Simulation summary

- hydroxylated rutile SnO2 (110) surface with terminal and bridging OH densities of 4.7 and 4.7 nm⁻² respectively, reaction O-H* + SnEt4 → O-SnEt3* + C2H6 (first ligand exchange), 1.29 nm² slab cell: RPBE//r2SCAN+rVV10 (remark: r2SCAN+rVV10 missed its lab check on barriers; other bonds change too; sensitive to the slab's thickness) activation energy from the adsorbed state 1.17 eV, saddle-point energy relative to the separated reactants 1.70 eV, ΔE‡_rev (adsorbed products) 1.85 eV, ΔE‡_overall, largest rise from any state to a subsequent one, desorption step included 1.70 eV
- CH3CH(CH3)O adsorbed on Ti5Si3(0001) exposing both Si and Ti atoms: rev-vdW-DF2 (remark: the program warned about an electronic state) net Bader charge of the adsorbate -0.71 e, Δφ on adsorption at 1.44 nm² per adsorbate -0.67 eV, upper end of the adsorbate's harmonic vibrational spectrum 3012 1/cm
- amorphous Ga-Zn oxide (Ga:Zn = 2:1), Ga atom (bonded to 4 O; 3.52 Å from the defect) at interstitial H (charge -1; as H on metal; nearest metals Ga at 1.6 Å, Ga at 2.5 Å, Zn at 2.6 Å, Ga at 2.9 Å and Ga at 3.1 Å): r²SCAN (remark: not checked against measurements; a learned potential made the glass; usually not the lowest form at this charge; without the cell's charged background, about 0.2 eV higher per unit of positive charge; with the core hole its sign may differ) initial-state Ga 1s binding energy relative to the average for gallium in the defect-free film -0.12 eV, initial-state gallium 1s core-electron binding energy minus that of the same atom without the defect -0.31 eV
- wurtzite-phase AlN(0001) layer between two platinum (111) contacts held at the same potential, 8 cation planes thick, fcc Pt strained to fit the film, abrupt single-domain model, with 2/3 N added for each outermost cation at its top interface, polarized toward the top interface, planes counted from the interface that the polarization points away from: r2SCAN+rVV10 (remark: not checked against measurements; an electrode reconstructed) out-of-plane polar off-centering of cations relative to anions in cation plane 7 0.58 Å, out-of-plane polar off-centering of cations relative to anions in cation plane 8 0.59 Å